First-principles data

Crystal; Case; Method; E_g (PBE0, α = 21%) [eV]
cubic Na3PSe4; share: 21; PBE0 with 21% exact exchange; 2.53